Compound; Symmetry; System; Method; Remark; Result
hcp palladium; P6_3/mmc; -; DFT (PBEsol); -; wavenumber of the lowest-lying optical phonon at the Brillouin zone centre (negative if imaginary) 71.88 1/cm
ordered InP0.5As0.5; P-4m2; +2% biaxial strain in the (110) plane; PW91; -; computed bandgap 0.00 eV
Li14MnCoO9; P3; -; PBE+U; -; net magnetization 0.32 Bohr magnetons per atom
ordered Cd0.5Zn0.5S; R3m; -0.5% biaxial strain in the (10-10) plane; Stillinger-Weber (force field); -; wavenumber of the lowest-lying optical phonon at the Brillouin zone centre (negative if imaginary) 101.2 1/cm
ordered Nb0.8Ta0.2N; I4/mmm; -; PET-OMat-S (machine-learned potential); without LO-TO splitting; ω_max(Γ) 567 1/cm
Cu6PdSn; P4/mmm; -; SevenNet-l3i5 (machine-learned potential); without LO-TO splitting; ω_max(Γ) 224 1/cm
EuPdPtAs2; P4/nmm; -; SevenNet-0 (machine-learned potential); -; wavenumber of the lowest-lying optical phonon at the Brillouin zone centre (negative if imaginary) -50.63 1/cm
ordered Sn0.2Si0.8C; I-4m2; +0.75% biaxial strain in the (001) plane; DFT (PBE); -; lattice strain perpendicular to the (001) planes -0.541 %
CsCl-type ruthenium aluminide; -; +3% biaxial strain in the (001) plane, other dimensions held; DFT (PBEsol); without LO-TO splitting; ω_max(Γ) 288 1/cm
tin(IV) nitride (Sn3N4); P31c; -; AM05; -; electron effective mass m* 0.10 mₑ
NbAl12; Im-3; -; DFT (PBE); -; volume per atom 17.3 A^3/atom
MnPdTe2; P-3m1; -1.5% uniaxial strain along [0001]; DFT (PBEsol); -; "average DOS within approximately ±0.2 eV of the Fermi level 0.542 states/eV per atom; spin polarization ratio near the Fermi energy 8.83 %; maximum local spin moment 3.498 μ_B; elastic strain energy 0.959 meV/atom; σ_uniaxial (tensile > 0) -0.988 GPa"
Sn5Ge3Si4; P3m1; -4.5% uniaxial strain along [1-100]; DFT (PBEsol); -; computed bandgap 0.00 eV
ordered Mg0.5Zn0.5O; Cmmm; -0.8% biaxial strain in the (001) plane; DFT (PBE); -; wavenumber of the lowest-lying optical phonon at the Brillouin zone centre (negative if imaginary) 70.18 1/cm
HfTa3C4; Pm-3m; -; DFT (r2SCAN); without LO-TO splitting; ω_max(Γ) 659 1/cm
CdZnSnO4; Imma; +1.6% biaxial strain in the (010) plane; PET-MAD-S 1.6 (machine-learned potential); -; "elastic strain energy 4.566 meV/atom; mean in-plane normal stress in the tension-positive convention 3.517 GPa"